First-principles data

An N atom (bonded to 2 H and C, and to Al of the surface) of intact adsorbed MeNH2 on OH-terminated amorphous Al2O3 (7.2 OH nm⁻²) (coverage 0.90 per nm²) was studied in HSE06 ΔSCF on r2SCAN+rVV10 geometries (remark: not checked against measurements; one small patch, and a learned potential made the glass; the surface is metastable, as it has a lower form), where its core-level N 1s binding-energy shift (relative to N bonded to 2 H and C in gaseous MeNH2) equals 1.17 eV.

Within RPBE, atomic F adsorbed on bare TiN(100) (coverage 0.86 per nm²) (remark: the same calculation in r2SCAN+rVV10 missed its lab check) is found to have an adsorption energy (negative if bound) of -5.14 eV and a ΔE_ads relative to ½ F2(g) of -4.16 eV.

W adatom on a free-standing 1T-SnS2 monolayer containing a single top-layer S vacancy was studied in HSE06+rVV10 on r2SCAN+rVV10 geometries (remark: not checked against measurements; may not be converged), where its Eb for penetration through the sheet, from the most stable site equals 3.55 eV.

Within DD-PBE0 on HSE06 geometries, O-site N in ordered Hf0.5Zr0.5O2 (Pc) (polar orthorhombic phase, Hf and Zr in alternate (001) planes, charge +2, spin 1/2, on the O site with 2 Hf and 1 Zr at a mean 2.11 Å, about C1 symmetry, nucleus: O with 2 Zr at 2.05 to 2.16 Å and 1 Hf at 2.10 Å, 2.57 Å from the atom with the most spin) is found to have a ¹⁷O isotropic hyperfine coupling constant of -9.58 MHz, a uniaxial hyperfine constant b of the oxygen-17 nucleus (A∥ = a + 2b) of -5.72 MHz, an electric quadrupole interaction constant eQV_zz/h of O-17 of 1.71 MHz and a spin density integrated over the atom's Voronoi cell of 0.034 electrons.

rutile TiO2 with 2 Al_Ti and 1 V_O per 12-f.u. cell (lowest arrangement found, stress-free, space group Pm, the ideal rutile cell's axes a ≤ b, single domain at 0 K and fixed strain) was studied in r2SCAN+rVV10 with PBEsol's Born charges and ε∞ (remark: this method missed its lab check; the cell is polar, so this may be a frozen ferroelectric's response; undoped rutile TiO2 comes out much too soft), where its mean static relative permittivity equals 129, its static dielectric constant along a equals 75.4, its static εr along b equals 75.4 and its static permittivity εc equals 237.

an isolated Al⁰–Sr⁰ atom pair (lowest electronic state found, relative to the separate atoms) was studied in scalar-relativistic CCSD(T) (remark: not checked against measurements), where its pair interaction energy at an interatomic distance of 1.2 Å equals 53.48 eV, its pair interaction energy at an interatomic distance of 1.3 Å equals 37.33 eV, its pair interaction energy at an interatomic distance of 1.4 Å equals 26.30 eV, its pair interaction energy at an interatomic distance of 1.5 Å equals 18.83 eV, its pair interaction energy at an interatomic distance of 1.6 Å equals 13.76 eV and its pair interaction energy at an interatomic distance of 1.8 Å equals 7.757 eV.

Within rev-vdW-DF2, the reaction Sc(Cp)* → Sc* + (Cp)* on Sc/Si-terminated ScSi(010) (axes c < a < b) (remark: DFT didn't follow the whole path) is found to have a dTS(Sc-C), breaking bond of 3.26 Å, a modulus of the imaginary harmonic frequency of the transition structure on a rigid slab of 24 cm^-1, a Bader charge on the adsorbate in the transition state (net) of -0.34 e and a ZPE correction to the forward barrier of 0.01 eV.

the surface reaction RhCl(PF3)2_ads → Rh(PF3)2_ads + Cl_ads on Rh(111) with 10.2 × 10¹⁴ cm⁻² of preadsorbed Si (1.57 nm² cell) was studied in RPBE//rev-vdW-DF2 (remark: an adsorbed state may be short-lived; it may split as it lands; no saddle, as the path falls straight to the products), where its barrier along the proposed path, relative to the adsorbed reactant equals 0.12 eV.

Within hybrid DFT (HSE06), F on N's site next to a vacancy of Ga in wurtzite GaN (P63mc) (charge +2, spin 3/2, about Cs symmetry, nucleus: Ga with 4 N at 1.93 to 1.95 Å, 1.94 Å from the atom with the most spin, mean of 2 alike) (remark: a state with opposed spins is lower; the ground state is unsure; the isotropic part lacks core polarization) is found to have an A_iso(⁶⁹Ga) of -33.7 MHz and an axial hyperfine coupling constant b of ⁶⁹Ga (with A∥ = a + 2b) of -0.32 MHz.

Within r2SCAN-D4//ωB97X-D3(BJ), the removal of one bromine atom from an isolated AlFBr2 molecule to leave AlFBr (remark: not checked against measurements) is found to have a D_0 of 4.18 eV.

Al on Ga's site next to a vacancy of Zn in InGaZnO4 (P2/m) (Ga and Zn ordered in rows, charge -2) was studied in DFT (r2SCAN), where its net atomic charge from Bader analysis for one O atom 1.1 Å from the center of the defect equals -1.43 e, its mean QTAIM charge q(O) of 2 atoms 2.5 Å from the centre of the defect equals -1.42 e, its net atomic charge from Bader analysis for one Zn atom 2.5 Å from the center of the defect equals 1.34 e, its net atomic charge from Bader analysis for one O atom 2.6 Å from the center of the defect equals -1.22 e, its Bader charge of one O atom 2.7 Å from the defect center (lower value of the 2 types at that distance) equals -1.37 e and its q_Bader(O) for one atom 2.7 Å from the defect center (higher of 2 distinct values at this distance) equals -1.27 e.

gaseous [GaF3]2 (name: gallium trifluoride dimer) was studied in PBE0-D3(BJ)//ωB97X-D3(BJ) (remark: not checked against measurements), where its adiabatic ionisation energy equals 13.01 eV, its vertical first electron affinity equals 1.15 eV, its adiabatic electron affinity (rearranged anion) equals 2.40 eV and its vertical detachment energy of the rearranged anion equals 5.20 eV.

Within r2SCAN+rVV10, Y in place of Hf at the 180° domain wall on (010) in polar orthorhombic (Pca21) Hf0.5Zr0.5O2 (with the tetragonal pattern reversed and the polar layers in register, which is locally Pbca, cations ordered in planes that alternate along c, at +1% biaxial strain across the polar axis, charge -1, defect at (0, 0, 0) of the non-polar parent's cell, one defect per 53 Å² of wall) is found to have a shortest bond length of Y at its most favorable position at the domain wall of 2.18 Å, an Y Bader charge at the energetically favored wall site of 2.25 e, a smallest Y bond length, lower-energy domain of 2.17 Å and a Bader atomic charge of Y in the domain where it is most stable of 2.25 e.

The initial uptake of Mo(CO)6 with no inhibitor on bare Mo(110) vs. β-Si3N4(0001) (6.0 nm⁻² OH, 6.0 nm⁻² NH) (precursor at 10 Pa) was studied in transition-state theory on optB88-vdW//r2SCAN+rVV10 (no better than guessing on published processes) (remark: r2SCAN+rVV10 missed its lab check on sticking probabilities; first steps on ideal surfaces, not a film's selectivity; the slab has a lower form; this approach missed its lab check on selectivity; uptake on Mo(110) may be too high), where its log10(rate on Mo(110) / rate on hydroxylated Si3N4) at 150 °C equals 13.9, its log10(rate on Mo(110) / rate on hydroxylated Si3N4) at 250 °C equals 12.0 and its log10(rate on Mo(110) / rate on hydroxylated Si3N4) at 350 °C equals 10.7.

dissociative electron attachment to gas-phase BCl2(NH2) yielding BCl(NH2)⁻ + Cl was studied in B2GP-PLYP-D3(BJ)//ωB97X-D3(BJ) (remark: not checked against measurements), where its 0 K thermochemical threshold energy equals 4.53 eV.

Within PBEsol ΔSCF on HSE06 geometries, a Si atom (bonded to 1 O at 1.68 Å and 3 Si at 2.33 to 2.40 Å; 2.0 Å into the Si from the interface) in a stack of SiO2 on Si(001) under 1.5% biaxial tension (remark: atoms' shifts narrowly missed their lab check; one small model of the interface; the frozen core made Si's shifts 12% too large in test molecules) is found to have a ΔEB(Si 2p) referenced to the average line position inside the silicon of 0.64 eV, an initial-state contribution to the Si 2p core-level shift relative to the mean line inside the Si of 0.33 eV and an electronic relaxation contribution to the Si 2p BE shift from the average over interior atoms of the silicon layer of 0.31 eV.

dangling bond on a silicon atom with two Si and one O nearest neighbors, in the vicinity of the HfO2/Si(001) interface (0.6 Å into the Si from interface 2, the lower (001) face of Si against HfO2, total charge 0, reaction: Si-H + H′2 → Si-H′ + HH′) was studied in DFT (r2SCAN) (remark: one path at one site in one model; the reactants have a lower arrangement; the same calculation in HSE06 missed its lab check), where its initial-state energy EIS referenced to the isolated neutral passivated dangling bond and H2(g) equals 0.50 eV.

A Ga atom (bonded to 5 O; 3.91 Å from the defect) at an O vacancy (charge 0; the missing O was bonded to 1 In, 1 Ga and 1 Zn; nearest metals Zn at 1.7 Å, In at 1.8 Å, Ga at 2.4 Å, Zn at 2.9 Å and In at 3.2 Å) in amorphous In-Ga-Zn oxide (In:Ga:Zn = 2:1:2) was studied in HSE06 on r2SCAN geometries (remark: such values missed their lab check; a learned potential made the glass), where its C_Q (e²qQ/h) of ⁷¹Ga equals -18.3 MHz.

Within ωB97M-V//ωB97X-D3(BJ), the gas-phase dissociation N2H⁻ (in loosely held pieces) → N2 + H⁻ (parent molecule: diazenyl radical) (remark: not checked against measurements) is found to have a ΔE_diss(0 K) of 0.05 eV.

Within DFT (r2SCAN), a Zn atom (bonded to 4 O; 3.58 Å from the defect) at an O vacancy (charge +2; the missing O was bonded to 2 In, 1 Ga and 1 Zn; nearest metals In at 2.1 Å, Ga at 2.2 Å, Zn at 2.5 Å, Zn at 3.6 Å and In at 3.6 Å) in amorphous 1:3:2 indium-gallium-zinc oxide (remark: not checked against measurements; a learned potential made the glass; without the cell's charged background, about 0.2 eV higher per unit of positive charge; with the core hole its sign may differ) is found to have an initial-state Zn 1s core-level binding energy shift relative to the Zn average in the defect-free film of -0.07 eV and a change in the atom's initial-state Zn 1s binding energy on introducing the defect of -0.02 eV.

Within r2SCAN+rVV10, atomic N adsorbed on amorphous HfO2 with 6.7 F per nm² (coverage 0.84 per nm²) (remark: one small patch, and a learned potential made the glass; the surface is metastable, as it has a lower form; a bond of the surface opens) is found to have a substrate deformation energy E_def,sub of 2.08 eV, an interaction energy of the strained adsorbate and surface in the distortion/interaction analysis of -3.71 eV, a nonlocal correlation contribution to the adsorption energy (dispersion) of -0.08 eV, a change in zero-point energy upon adsorption of 0.11 eV and a harmonic wavenumber of the highest-frequency adsorbate mode of 1107 cm^-1.

Within ωB97M-V//ωB97X-D3(BJ), the gas-phase dissociative electron attachment e⁻ + GeMe3(NH2) → GeMe3⁻ + NH2 (remark: not checked against measurements) is found to have a 0 K thermochemical threshold energy of 2.57 eV.

Within DFT-PBEsol, V_Al on the Al–Li-terminated L1_2 Al3Li(111) surface (top atoms shifted to the lowest form found in the cut's own cell) (remark: not checked against measurements; its lowest form is Al vacancy plus Li on Al's site plus Al on Li's site; a lower form of the defect may exist; this form of the face wouldn't be stable in equilibrium) is found to have an effective formation energy (stoichiometric bulk reference, 300 °C) of 0.34 eV.

Diffusion of interstitial Ag in WN (tungsten nitride) (Pm-3m) was studied in PBEsol on r2SCAN geometries (remark: not checked against measurements), where its activation energy for migration in three dimensions equals 4.06 eV, its transition-state solution energy of Ag, highest saddle, vs. elemental bulk Ag equals 8.72 eV, its ΔE (true interstitial − most stable form, on a host atom's site) equals 0.86 eV and its diffusion barrier between interstitial sites, excluding paths that rest on a host atom's site equals 3.20 eV.